Simulation summary

r2SCAN+rVV10 run on Na2H2P2O7·6H2O [C2/c] finished: hole effective mass at 4° from the c axis = 5.9 mₑ, mh at 4° to the (100) plane normal = 43 mₑ
r2SCAN+rVV10 run on C2H8I3N [Pccn, #56] finished: V/N = 15.8 A^3/atom
DFT-r2SCAN run on cubic InKRb2F6 finished: theoretical electronic band gap = 6.27 eV
r2SCAN+rVV10 run on Cs2ZrB2O6 [R-3m, #166] finished: band-gap shift per unit pressure = -13.3 meV/GPa, theoretical bandgap volume deformation potential αV = 0.50 eV, theoretical logarithmic volume derivative of the minimum direct bandgap = 0.50 eV, K = 37.3 GPa
DFT-r2SCAN run on Sc2Cr4Ga3C3 [C2/c] finished: plasma energy = 1.58 eV, rms band velocity at the Fermi level = 1.88 ×10⁵ m/s, figure of merit ρ0λ = 42.2 ×10⁻¹⁶ Ω m², lowest free-carrier plasma energy = 1.22 eV, ωp,max = 1.73 eV, product of bulk resistivity and mean free path (ρ0λ) along the optimal axis = 37.3 ×10⁻¹⁶ Ω m²
r2SCAN+rVV10 run on Sn6Te5Se [C2/m] finished: elastic constant C44 = 50.1 GPa, elastic constant C55 = 50.1 GPa, elastic constant C66 = 33.7 GPa, elastic constant C15 = -23.1 GPa, elastic constant C25 = 23.2 GPa, elastic constant C35 = -0.2 GPa
DFT-r2SCAN run on platinum gallium phosphide (Pt5GaP) [P4/mmm, #123] finished: interband imaginary permittivity ε″ at 3 eV = 16, interband imaginary permittivity ε″ at 5 eV = 7.5
GW (G0W0@r2SCAN) run on V2MoO8 [Cmm2] finished: theoretical electronic band gap = 2.19 eV